DFT results

Hf2NbMn3 [R-3m]
functional: DFT (PBEsol)
calculated band gap: 0.00 eV

NaInGa4Se8 [P-42m], on the lattice of CuInGa4Se8
functional: PBEsol0
calculated band gap: 2.22 eV

Rb3TaSeTe3 [Cm], Cm order with 53% unlike pairs
functional: HSE06 hybrid DFT
remark: doubtful: a label or description may not fit the structure that was computed
calculated band gap: 2.20 eV

tetragonal Cu$_2$CoPbSe$_4$ [I-42m]
functional: HSEsol
calculated band gap: 0.00 eV

orthorhombic MgTiAu$_4$ [Cmmm]
functional: HSE12
calculated band gap: 0.00 eV

Cu4Ag [I4/m]
functional: r2SCAN meta-GGA
calculated band gap: 0.00 eV

rhombohedral MnCo$_4$In$_3$ [R-3m], +1.5% biaxial strain in the (0001) plane
functional: DFT (PBEsol)
calculated band gap: 0.00 eV

cubic NbCoCu$_4$ [F-43m], +1.5% biaxial strain in the (001) plane
functional: r2SCAN meta-GGA
calculated band gap: 0.00 eV

tetragonal AgCdHgBSe4 [#82], +1% uniaxial strain along [100]
functional: GW (G₀W₀@r2SCAN)
calculated band gap: 0.78 eV

trigonal Pb$_5$MgSe$_3$Te$_3$ [P3m1]
functional: HSE06 hybrid DFT
calculated band gap: 0.88 eV

PbH3Br [Cmc21], at 2.5 GPa
functional: rev-vdW-DF2
calculated band gap: 2.93 eV

Ba2MnTeO6 [P4/mmm], P4/mmm order with 33% unlike pairs
functional: HSE06 hybrid DFT
calculated band gap: 0.00 eV

Rb2AgLuF6 [Fm-3m]
functional: WC
calculated band gap: 2.76 eV

triclinic Ga$_6$PAs$_2$Sb$_3$ [P1]
functional: B3LYP
calculated band gap: 0.61 eV

trigonal Sr$_3$Al$_3$Si$_2$SbO$_{14}$ [P321]
functional: optB88-vdW
calculated band gap: 4.16 eV

tetragonal ScPb$_2$TaO$_6$ [I4/m]
functional: DFT (PBEsol)
calculated band gap: 2.27 eV